With r2SCAN+U with the gap of VASP's G0W0@r2SCAN, with independent particles, we obtain for β-MnO2 (space group P42/mnm) (gap: G0W0, wavelength: 365, period: 100, width: 30, height: 150) an optical constant n of the film at a wavelength of 365 nm of 3.68 and a thin-film extinction coefficient (k) at λ = 365 nm of 1.79. Calculations on orthorhombic Hf2TaPt6 (space group Cmcm) (gap: HSE06, wavelength: 365, period: 100, width: 27, height: 150) with r2SCAN, with independent particles yield an optical constant n of the film at a wavelength of 365 nm of 4.04 and a thin-film extinction coefficient (k) at λ = 365 nm of 2.43.